{"compound": "VMo2Te4Se2", "space_group": "P3m1", "method": "r2SCAN+rVV10", "states at Fermi level with spin-orbit coupling [per eV per atom]": 0.16}
{"compound": "copper mercury fluoride (Cu2HgF4)", "space_group": "C2/c", "method": "r²SCAN", "states at Fermi level with spin-orbit coupling [per eV per atom]": 0.26}
{"compound": "platinum gallium arsenide (Pt8Ga2As)", "space_group": "P4/mmm", "method": "r²SCAN", "states at Fermi level with spin-orbit coupling [per eV per atom]": 0.44}
{"compound": "yttrium iridium telluride (Y7Ir2Te2)", "space_group": "Imm2", "method": "r²SCAN", "states at Fermi level with spin-orbit coupling [per eV per atom]": 0.60}
{"compound": "lithium platinum aluminum germanide (Li4Pt2AlGe)", "space_group": "P-4m2", "method": "r²SCAN", "states at Fermi level with spin-orbit coupling [per eV per atom]": 0.32}
{"compound": "intermetallic Nb4Ir5Zn", "space_group": "P4/mmm", "method": "r²SCAN", "states at Fermi level with spin-orbit coupling [per eV per atom]": 0.72, "cohesive energy with spin-orbit coupling [eV/atom]": 6.41}
{"compound": "intermetallic PtAu2Bi4", "space_group": "Cmmm", "method": "r2SCAN+rVV10", "states at Fermi level with spin-orbit coupling [per eV per atom]": 0.44}
{"compound": "scandium chromium gold carbide (Sc2CrAuC)", "space_group": "P4/mmm", "method": "r²SCAN", "states at Fermi level with spin-orbit coupling [per eV per atom]": 0.38}
{"compound": "intermetallic Y2Au3Ga5", "space_group": "P-4m2", "method": "r²SCAN", "states at Fermi level with spin-orbit coupling [per eV per atom]": 0.34}
{"compound": "Sb", "space_group": "I41/amd", "method": "r2SCAN+rVV10", "states at Fermi level with spin-orbit coupling [per eV per atom]": 0.49}
{"compound": "intermetallic ZrNiRhIr", "space_group": "Pmmm", "method": "r²SCAN", "states at Fermi level with spin-orbit coupling [per eV per atom]": 0.79, "cohesive energy with spin-orbit coupling [eV/atom]": 6.10}
{"compound": "intermetallic SrLaPt2", "space_group": "P4/mmm", "method": "r²SCAN", "states at Fermi level with spin-orbit coupling [per eV per atom]": 0.38}
{"compound": "intermetallic BaPdSn", "space_group": "P213", "method": "r²SCAN", "states at Fermi level with spin-orbit coupling [per eV per atom]": 0.22}
{"compound": "CuSbTe", "space_group": "Pnma", "method": "r2SCAN+rVV10", "states at Fermi level with spin-orbit coupling [per eV per atom]": 0.04}
{"compound": "intermetallic Sr2PtGa3", "space_group": "Fmmm", "method": "r²SCAN", "states at Fermi level with spin-orbit coupling [per eV per atom]": 0.55}
{"compound": "Ta4MoRh", "space_group": "P4/mmm", "method": "r²SCAN", "states at Fermi level with spin-orbit coupling [per eV per atom]": 0.55}